r2SCAN+rVV10 run on clean (0001) face of beta-Si3N4, etch step *NH + HBr(g) → Br (on 1 Si) + *NH-H (HBr splitting its H-Br bond; once the site has reacted with 1 HBr), in-plane cell area of 1.50 nm² (remark: not checked against measurements; the surface is metastable, as it has a lower form) finished: reactant adsorption energy (negative if bound) = -0.87 eV, energy change on forming the product from the separated reactants = -2.00 eV
HSE06-D3(BJ)//r2SCAN+rVV10 run on α-cristobalite SiO2(101) with a single-silanol density of 4.9 × 10^14 cm⁻², etch step (*O)SiF3 + H2O(g) → *OH + SiF3(OH)(g) (H2O breaking the last Si-O back bond; once the site has reacted with 2 HF), cell area 1.63 nm² (remark: not checked against measurements) finished: adsorption energy before reaction (negative if bound) = -0.62 eV, reaction energy at infinite separation of both reactants and products = 0.23 eV, reaction energy to the adsorbed products, referenced to the separated reactants, excluding desorption = -0.30 eV, energy of the desorbed gaseous product relative to its adsorbed state = 0.53 eV
r2SCAN+rVV10 run on hydroxylated monoclinic HfO2(-111) bearing 2.3 μ1-OH, 2.3 bridging OH and 2.3 H2O per nm², etch step HF(g) → F (on 1 Hf) + H (on 1 O) (HF splitting its H-F bond, starting over Hf and O), cell area 1.31 nm² (remark: not checked against measurements) finished: adsorption energy before reaction (negative if bound) = -0.80 eV, energy of the product relative to the separated reactants = -1.67 eV, energy of reaction ΔE_r for the same dissociation to the most energetically favorable product found (referenced to separated reactants, bonding not necessarily as written) = -1.73 eV
rev-vdW-DF2//r2SCAN+rVV10 run on hydrogen-passivated (2×1) reconstruction of the silicon (001) surface, outside the reaction site, reaction P(SiH3)3(g) → P(SiH3)2* + SiH3* (dissociative adsorption) at the two atoms of one dimer (bare Si and bare Si), surface supercell of 2.36 nm² (remark: not checked against measurements) finished: adsorption energy before reaction (negative if bound) = -1.38 eV, E(product) − E(separated reactants) = -2.51 eV